compound	symmetry	system	functional	result
orthorhombic La$_{2}$Co$_{2}$Sn intermetallic	Cmce, no. 64	-	DFT (PBE)	maximum local spin moment 0.000 Bohr magnetons
PdReS2Se2	P3m1	-	DFT-LDA	computed band gap E$_{g}$ 0.00 eV
MoS$_{2}$ (molybdenum sulfide)	-	free-standing 2D crystal, +3% uniaxial strain along the shortest lattice vector	DFT (PBEsol)	strain energy 9.356 meV/atom; uniaxial membrane stress (negative in compression) 3.510 N/m
orthorhombic ordered Ba$_{0.5}$Sr$_{0.5}$ZrO$_{3}$	Imm2, no. 44	-	DFT (PBE)	unit-cell edge length a 5.928 angstrom; unit cell dimension b 8.338 angstrom; lattice parameter c 5.934 angstrom; density 5.699 g/cm^3; mean nearest-neighbour (NN) spacing 2.216 angstrom; min. Ba–1NN distance 2.687 angstrom
trigonal Ga$_{3}$NAs$_{2}$	P3m1, no. 156	-	DFT (PBE)	average volume per atom 19.6 Å^3/atom
monoclinic HfW$_{2}$N$_{3}$ (hafnium tungsten nitride)	P2/m, no. 10	at a pressure of 2.5 GPa	DFT (PBE)	density of states N(E) averaged over approximately E$_{F}$ ± 0.4 eV 0.528 states/eV per atom
spinel Ge$_{3}$N$_{4}$	-	-	PET-MAD-S 1.6 (machine-learned potential)	lowest zone-center optical phonon frequency (negative if imaginary) 153.0 cm⁻¹
CsP4F13	I-4	-1.5% uniaxial strain along [001]	SevenNet-l3i5 (machine-learned potential)	strain energy 0.164 meV/atom; applied uniaxial stress (σ > 0 for tension) -0.186 GPa
tetragonal BaZnCd$_{2}$O$_{4}$ (barium zinc cadmium oxide)	P4/mmm, no. 123	-	revPBE	density of states N(E) averaged over approximately E$_{F}$ ± 0.2 eV 0.101 states/eV per atom
monoclinic ordered YSc$_{0.5}$In$_{0.5}$N$_{2}$	C2/m, no. 12	-2.4% axial strain in the [001] direction	DFT (PBEsol)	static ε$_{r}$ 47.6
HfTiO4	P-4m2	-	revPBE	average volume per atom 11.0 Å^3/atom
tetragonal ordered PbS$_{0.6}$Te$_{0.4}$	I4/mmm, no. 139	(110) in-plane biaxial strain of -0.75%	DFT-LDA	strain energy 1.650 meV/atom; mean biaxial stress (tension positive) -1.221 GPa